Crystal & Symmetry & Case & Functional & Remark & Result \\
\hline
Si substituting for Ni at the coincidence interface of Pnma NiSi(010) with Ta-terminated WC-type TaN(0001) & - & lowest-energy site, 1 antisite per 1.42 nm², 5:19 surface-cell coincidence, twist 7.4°, TaN strain 3.5% and -3% & DFT-r2SCAN & an idealized interface, with no sites tried inside the TaN & shortest Si-Ni bond length at the antisite atom 2.33 angstrom; nearest-neighbour Si-Si distance of the antisite atom 2.42 angstrom; shortest Si-Ta bond length at the antisite atom 2.60 angstrom; net Bader charge of the antisite Si -0.19 e; Hirshfeld spin moment of the Si antisite atom 0.00 Bohr magnetons; Voronoi volume of the Si antisite 13.3 Å³ \\
β-Si₃N₄(0001) with NH₂ and NH coverages of 6.0 and 6.0 nm⁻² & - & band of the umbrella of CH3 bonded to Si (2 modes per cell) at the reacting site after the step N-H* + SiMe3Cl → N-SiMe2Cl* + CH4, A_cell = 1.5 nm² & r²SCAN+rVV10 & not checked against measurements; the product may have lower forms & per-cell infrared absorption intensity for light polarized normal to the surface 11 km/mol \\
bare a-HfO₂ & - & reaction HfCl4 → HfCl3* + Cl*, A = 1.19 nm², P = 10 Pa & transition-state theory on r²SCAN+rVV10 & this method missed its lab check on sticking probabilities; an unconfirmed saddle; one patch of a glass that a learned potential made; other bonds change too; with estimated vibrations & log10 of the rate constant of the reverse reaction in s⁻¹ at 250 °C 9.9 \\
oxygen vacancy near the a-Al₂O₃/a-InGaZn₄O₇ interface & - & distance to interface 2 = 0.4 Å, in a-Al₂O₃, neighbors 2 × Al, 1 × In, EF − E_VBM(a-InGaZn₄O₇) = 0, μ from the O₂ molecule & HISS & one site in one model; a nearby site is lower; a lower state of another sort isn't counted; includes a wider rearrangement of the stack; not converged with the cell's size; an unsure charge correction; a lower structure may be missing; not checked against measurements & formation energy (q = +2) -1.75 eV \\
TaBr(a) → Ta(a) + Br(a) dissociation step on the Si-terminated TaSi₂(101̄2) facet & - & - & rev-vdW-DF2 & - & r(Ta···Br) of the scissile bond in the transition structure 3.52 angstrom; absolute value of the transition-state imaginary frequency, frozen slab 80 1/cm; q_Bader(ads) at the TS 0.14 e; ZPVE correction to the forward barrier height -0.01 eV \\
SeOCl₂ + O⁻ channel of DEA to gaseous SeO₂Cl₂ & - & - & r²SCAN-D4//ωB97X-D3(BJ) & not checked against measurements & thermochemical onset at 0 K 0.81 eV \\
AlHF₂ adsorbate on W(110) & - & - & detailed balance with unit sticking on optB88-vdW//rev-vdW-DF2 & the same calculation in rev-vdW-DF2 missed its lab check on binding energies & log10(kd/s⁻¹) for desorption at 200 °C -8.5; log10(kd/s⁻¹) for desorption at 300 °C -4.1; log10(kd/s⁻¹) for desorption at 400 °C -1.1 \\
short-circuited Mo(110)/wurtzite AlN(0001)/Mo(110) capacitor & - & sharp-interface monodomain model, 6 cation planes, Mo (bcc, Im-3m) strained to the film's in-plane cell & RPBE on r²SCAN+rVV10 geometries & not checked against measurements; the film is so thin that its interfaces distort its middle & Ez in the film (+z along the out-of-plane polarization) 5.0 MV/cm \\
clean GaN(0001) 2x2, Ga adatom model & - & reaction SiH4(g) → SiH3* + H* (dissociative adsorption; SiH3 goes to the Ga adatom and H to the Ga rest atom) at an adatom and the nearest rest atom (bare Ga and bare Ga), lateral cell area of 1.05 nm² & transition-state theory on ωB97M-V//r²SCAN+rVV10 & r2SCAN+rVV10 missed its lab check on barriers; other bonds change too & log10(rate/s⁻¹) per free site from the gas at 1 Torr, 700 °C 3.4; log10(rate/s⁻¹) per free site from the gas at 1 Torr, 900 °C 3.4; log10(rate/s⁻¹) per free site from the gas at 1 Torr, 1100 °C 3.4; lg(k/s⁻¹), adsorbed state → TS, at 700 °C 9.7; lg(k/s⁻¹), adsorbed state → TS, at 900 °C 10.1; lg(k/s⁻¹), adsorbed state → TS, at 1100 °C 10.4 \\
orthorhombic RhSi & Pnma, no. 62 & (010) facet, axes: 5.6 × 3.1 × 6.4 Å & rev-vdW-DF2 & not checked against measurements & E_surf 1.99 J/m2 \\
interstitial O at the coincidence interface of NiAl(110) with two sheets of graphene & - & area per solute 1.04 nm², commensurate at 9:20 surface cells, twist angle of 30°, in-plane strains of 0.8% and -1.2% in the graphene & r²SCAN+rVV10 & the same calculation in r2SCAN missed its lab check; an idealized interface, with no sites tried inside the graphene & Rice-Wang change in work of separation per solute atom, solute on the NiAl fracture surface (negative if embrittling) -0.03 eV; change in work of separation per unit area, solute on the NiAl fracture surface 0.00 J/m2 \\
the gas-phase dissociative ionization e⁻ + RuBr(CO)4 → RuBr(CO)3⁺ + CO + 2 e⁻ & - & - & B2GP-PLYP-D3(BJ)//ωB97X-D3(BJ) & not checked against measurements & thermochemical onset at 0 K 9.18 eV \\
slab model of the orthorhombic Pca21 ZrO₂ (010) surface (free-standing, 6 cation layers) & - & polar axis: c, adsorbed NH₃: 1 per face, cell area: 27 Å² & HSE06 on r²SCAN+rVV10 geometries & not checked against measurements; sensitive to the arrangement of H & magnitude of the vacuum potential step across the slab 0.00 eV; ionization potential change ΔI compared with the bare slab (bulk valence band top to vacuum level, both faces averaged) -2.03 eV \\
gaseous BeI & - & name: beryllium monoiodide & binary-encounter-Bethe (BEB) theory on Hartree-Fock orbitals with an ωB97M-V threshold & not checked against measurements & total electron-impact ionization cross section Q_ion(10 eV) 0.310 Å²; total electron-impact ionization cross section Q_ion(12 eV) 1.20 Å²; total electron-impact ionization cross section Q_ion(15 eV) 2.84 Å²; total electron-impact ionization cross section Q_ion(20 eV) 4.88 Å²; total electron-impact ionization cross section Q_ion(30 eV) 6.88 Å²; total electron-impact ionization cross section Q_ion(50 eV) 7.77 Å² \\
triclinic ordered GeSe₀.₇₅S₀.₂₅ & P1̄, no. 2 & Ge-site B, atomically ordered alloy, substitution at the 2i Wyckoff site, 3 neighbouring Se atoms, average site–Se distance 2.55 Å & DD-RSH-CAM & - & minimum B–Se interatomic distance in charge state +1 1.95 angstrom; boron displacement from the lattice site in the +1 charge state 1.21 angstrom; minimum B–Se interatomic distance in charge state -1 2.06 angstrom; boron displacement from the lattice site in the -1 charge state 0.59 angstrom \\
hexagonal C & P6₃/mmc, no. 194 & graphitic phase, sheared on the (0001) plane in the [21̄1̄0] direction, remaining stresses zero & optB88-vdW & the same calculation in r2SCAN+rVV10 missed its lab check; so low a stress is rough, and there may be a later peak & τ_ideal (true shear stress, first peak) 0.22 GPa \\
[VOCl₂(OH)(H₂O)₂] (solvent: water) & - & distorted octahedral, S = 0 & B3LYP-D4/C-PCM with no outer waters & - & O–H bond length for the most positively charged H 0.972 angstrom; ZPE correction 180.6 kJ/mol; number of atoms directly bonded to the vanadium atom 6 \\
two-atom system of uncharged P and Sb in free space & - & lowest-energy state found, classical scattering from the repulsive branch, as a function of c.m. collision energy & scalar-relativistic PBE0 & not checked against measurements & diffusion cross section at 100 eV 4.17 Å²; diffusion cross section at 300 eV 2.48 Å²; diffusion cross section at 1000 eV 1.29 Å² \\
the gas-phase dissociation OsOCl3 → OsCl3 + O & - & - & B2GP-PLYP-D3(BJ)//ωB97X-D3(BJ) & not checked against measurements & D_0 5.43 eV \\
tetragonal AuHf₂ & I4/mmm, no. 139 & - & PBEsol + Boltzmann transport with electron-phonon scattering & the same calculation in r2SCAN missed its lab check & a-axis phonon-limited resistivity at 295 K 26.8 μΩ·cm; ρph along the c axis at 295 K 27.3 μΩ·cm; phonon-limited electrical resistivity at 295 K from the direction-averaged conductivity 27.0 μΩ·cm; carrier mean free path of the electrons at 295 K, as the ρλ product over the electron-phonon resistivity 7.40 nm \\
elementary step CH₃CN* + O* → CH₂CN* + OH* on Ni(111) & - & - & r²SCAN+rVV10//rev-vdW-DF2 & not checked against measurements & reaction energy relative to isolated adsorbed species, without coadsorbate interactions 0.37 eV \\
dimerized Si₀.₅Ge₀.₅(100) (2×1) with one Cl adsorbed on every dimer atom & - & recoil ejection of GeCl from the surface, kick 25° from the outward normal at a random open azimuth to the group GeCl as a whole, which has 2 Ge-Ge and 1 Ge-Si bonds to the surface and whose Ge lies 2.05 Å below the highest atom, 1.22 nm² cell at 0 K & HSE06 on r²SCAN geometries & not checked against measurements & E_removal (neutral GeCl to infinite separation, unrelaxed) 5.11 eV \\
bare Mo(110) & - & reaction [C2H5S]* + MoCl5 → Cl* + [C2H5S]MoCl4 at a full inhibitor layer of ethanethiol (bound by EtSH → C2H5S* + ½ H2; 5.9 per nm²), 1.54 nm² cell & rev-vdW-DF2//r²SCAN+rVV10 & not checked against measurements & reaction energy from the separated reactants to the separated products -0.06 eV \\
3C-SiC & F4̄3m, no. 216 & interstitial Li atom, under the most favourable growth conditions for the dopant, Δμ_Li = -0.17 eV relative to the elemental phase & r²SCAN with HSE06 band edges + a hydrogenic model with r²SCAN's band mass & a lower state may be missing; not checked against measurements & energy of formation for net charge 0 with the electron chemical potential at the VBM 1.94 eV \\